{"formula": "fluorinated α-Al2O3(0001), θ(F) = 15.3 nm⁻²", "case": "ligand transfer F* + HCl → Cl* + HF, which hands Cl to a top Al atom (originally bonded to 3 O and 3 F), cell area 1.37 nm²", "xc": "HSE06-D3(BJ)//r2SCAN+rVV10", "remark": "not checked against measurements", "binding energy of the reactant on the surface before reaction (negative if bound) [eV]": -0.17, "net reaction energy including product desorption, relative to the separated reactants [eV]": 0.95, "ΔE from separated reactants to adsorbed products, prior to desorption [eV]": 0.84, "desorption energy of the volatile product [eV]": 0.11}
{"formula": "otherwise passivated Si(001)-(2×1):Cl surface", "case": "reaction SbH3(g) → SbH2* + H* (dissociative adsorption) at the two atoms of one dimer (bare Si and bare Si), simulation cell of area 2.36 nm²", "xc": "HSE06-D3(BJ)//r2SCAN+rVV10", "remark": "not checked against measurements", "reactant E_ad (negative for exothermic adsorption) [eV]": -1.38, "energy of reaction from isolated reactants to product [eV]": -2.98}
{"formula": "Ge(100)-(2×1) surface with every surface dimer terminated by one Cl per atom", "case": "etch step (*Ge)2(*GeCl)GeCl + HCl(g) → (*Ge)(*GeCl)GeCl2 + *GeH (HCl breaking the Ge-Ge back bond), cell area 1.28 nm²", "xc": "ωB97M-V//r2SCAN+rVV10", "remark": "not checked against measurements", "binding energy of the reactant on the surface before reaction (negative if bound) [eV]": -0.15, "E(product) − E(separated reactants) [eV]": 0.31}
{"formula": "AlAs(110) surface without adsorbates", "case": "reaction PH3(g) → PH2* + H* (dissociative adsorption; PH2 goes to the Al atom and H to the As atom) at two bonded surface atoms (bare Al and bare As), surface supercell of 1.36 nm²", "xc": "rev-vdW-DF2//r2SCAN+rVV10", "remark": "not checked against measurements", "pre-reaction adsorption energy, negative when bound [eV]": -0.88, "energy of the product relative to the separated reactants [eV]": -0.55}
{"formula": "adsorbate-free anatase TiO2(101)", "case": "etch step *TiCl + HCl(g) → *TiCl-Cl + H (on 1 O) (HCl splitting its H-Cl bond; once the site has reacted with 1 HCl), cell area 1.16 nm²", "xc": "RPBE//r2SCAN+rVV10", "remark": "not checked against measurements", "binding energy of the reactant on the surface before reaction (negative if bound) [eV]": -0.11}
{"formula": "SiO2(101) surface (α-cristobalite) bearing 4.9 OH/nm² as single silanols", "case": "reaction O-H* + HfBr4 → O-HfBr3* + HBr (first ligand exchange), surface supercell of 1.63 nm²", "xc": "ωB97M-V//r2SCAN+rVV10", "remark": "not checked against measurements", "pre-reaction adsorption energy, negative when bound [eV]": -1.19, "overall reaction energy, from separated reactants to separated products [eV]": -0.65, "energy of reaction from isolated reactants to isolated products, at the best site identified [eV]": -0.75, "energy of the adsorbed products relative to the separated reactants, before desorption [eV]": -0.89, "desorption energy of the gas-phase product [eV]": 0.24}
{"formula": "fluorinated monoclinic ZrO2(-111), with 18.0 F per nm²", "case": "etch step *ZrF4 + HF(g) → *ZrF4-F + H (on 1 O) (HF splitting its H-F bond), at a site with one Zr that starts bonded to O at 1.97, O at 1.99, O at 2.24, F at 2.02, F at 2.07, F at 2.16 and F at 2.36 Å, 1.33 nm² cell", "xc": "rev-vdW-DF2//r2SCAN+rVV10", "remark": "not checked against measurements; the surface is metastable, as it has a lower form", "initial-state adsorption energy E_ad (negative for binding) [eV]": -0.62}
{"formula": "fluorinated β-Ga2O3(010), with 11.6 F per nm²", "case": "ligand transfer F* + CCl4 → Cl* + CFCl3, which hands Cl to a top Ga atom (originally bonded to 3 F and 2 O), 1.37 nm² cell", "xc": "r2SCAN+rVV10", "remark": "not checked against measurements; the surface is metastable, as it has a lower form", "binding energy of the reactant on the surface before reaction (negative if bound) [eV]": -0.68, "ΔE from separated reactants to adsorbed products, prior to desorption [eV]": -0.66}
{"formula": "β-Si3N4(0001) substrate with reactive-site densities of 6.0 NH2/nm² and 6.0 NH/nm²", "case": "reaction Hf-N-H* + Ti(NMe2)4 → Hf-N-Ti(NMe2)3* + HNMe2 (next cycle's ligand exchange; following N-H* + HfCl4 → N-HfCl3* + HCl and then N-HfCl3* + NH3 → N-HfCl2(NH2)* + HCl and then N-HfCl2(NH2)* + NH3 → N-HfCl(NH2)2* + HCl and then N-HfCl(NH2)2* + NH3 → N-Hf(NH2)3* + HCl; the grafted Hf is bonded to one N and two NH2 of the surface), surface supercell of 1.50 nm²", "xc": "ωB97M-V//r2SCAN+rVV10", "remark": "not checked against measurements", "pre-reaction adsorption energy, negative when bound [eV]": -0.86, "overall reaction energy, from separated reactants to separated products [eV]": -0.45, "energy of reaction from isolated reactants to isolated products, at the best site identified [eV]": -0.83, "energy of the adsorbed products relative to the separated reactants, before desorption [eV]": -0.94, "desorption energy of the gas-phase product [eV]": 0.49}
{"formula": "Si(110) with H termination away from the reaction site", "case": "reaction SiH2Cl2(g) → SiHCl2* + H* (dissociative adsorption; SiHCl2 goes to the Ge atom and H to the Si atom) at two bonded surface atoms (bare Si and bare Ge), surface supercell of 1.25 nm²", "xc": "HSE06-D3(BJ)//r2SCAN+rVV10", "remark": "not checked against measurements", "pre-reaction adsorption energy, negative when bound [eV]": -0.58, "energy of the product relative to the separated reactants [eV]": -2.32}
{"formula": "amorphous Si2N2O with 1.7 NH2, 3.4 OH and 3.4 NH per nm²", "case": "reaction NH2* + aniline → NHPh* + NH3 (surface group's replacement), 1.18 nm² cell", "xc": "rev-vdW-DF2//r2SCAN+rVV10", "remark": "not checked against measurements; one patch of a glass that a learned potential made", "reactant E_ad (negative for exothermic adsorption) [eV]": -0.78, "energy of reaction ΔE_r at the most favourable site studied (reactants and products both separated) [eV]": -0.28}
{"formula": "W(110), with half a layer of O in threefold hollows (2×1)", "case": "etch step HBr(g) → Br (on 3 W) + H (on 1 O) (HBr splitting its H-Br bond, starting over W and O), cell area 1.13 nm²", "xc": "r2SCAN+rVV10", "remark": "not checked against measurements", "binding energy of the reactant on the surface before reaction (negative if bound) [eV]": -0.38, "E(product) − E(separated reactants) [eV]": -1.40}